Calculated properties

Compound	Symmetry	Theory	Result
yttrium cobalt gallium germanide Y3CoGa3Ge2	P-62m	DFT (r2SCAN)	bulk modulus 88 GPa
Hf4Ta2C3As3	C2/c	DFT (r2SCAN)	resistivity times mean free path along worst axis 44.7 ×10⁻¹⁶ Ω m²
Ba5Sb8S17	C2/c	hybrid DFT (HSE06)	theoretical least direct gap 2.41 eV; theoretical band gap with spin-orbit coupling 2.29 eV; theoretical least direct gap with spin-orbit coupling 2.34 eV
LaCoZn intermetallic	P-62m	DFT (r2SCAN)	mean Bader basin volume (La) 22.5 Å³; mean Bader basin volume (Co) 19.2 Å³; mean Bader basin volume (Zn) 18.8 Å³